Formula & System & Theory & Remark & Result \\
\hline
near-interface Si dangling bond (back bonds: 2 N, 1 O) in Si$_4$O$_5$N$_2$ on Si(001) & 1.9 Å into the amorphous Si4O5N2 from interface 1, total charge 0, reaction: Si-H + H2S → Si-SH + H2 & DFT-r2SCAN & one path at one site in one model; an end point may not be fully relaxed; not checked against measurements & ΔE$_{IS}$ relative to a lone neutral passivated DB and H$_2$S gas -0.05 eV; saddle-point energy measured from the neutral passivated site and a gas-phase H$_2$S molecule at infinite separation 2.16 eV \\
near-interface Si dangling-bond defect backed by one Si and two O in SiO$_2$ on Si(001) (model 2) & 0.9 Å into the amorphous SiO2 from interface 1, total charge 0, reaction: Si-H + H2S → Si-SH + H2 & RPBE & one path at one site in one model; not checked against measurements & ΔE$_{IS}$ relative to a lone neutral passivated DB and H$_2$S gas 0.74 eV; saddle-point energy measured from the neutral passivated site and a gas-phase H$_2$S molecule at infinite separation 2.30 eV; product-state energy referenced to the isolated neutral passivated defect and gaseous H$_2$S 1.14 eV \\